First-principles data

Calculations on C on P's site next to Si on In's site in zinc-blende InP [F-43m] (charge 0, C3v symmetry, local vibrational mode: the 4th highest of 6 found about its light atoms) with r2SCAN (remark: further local modes may be missing; may lie within the host's longitudinal optical band) yield a harmonic isotope shift ν(¹³C) − ν(¹²C) for substitution of the defect C atom of -1.2 cm⁻¹ and a harmonic vibrational frequency shift on substituting ³⁰Si for the defect's ²⁸Si of -4.0 cm⁻¹.